A Sb dopant on a N site in β-Si3N4 (charge -1, spin 1/2, on the N site with 3 Si at a mean 1.74 Å, about Cs symmetry) was studied in HSE (remark: this charge is never the stable one), where its summed spin population Σρ(N) equals 0.37 electrons, its summed spin population Σρ(Sb) equals 0.01 electrons and its summed spin population Σρ(Si) equals 0.62 electrons.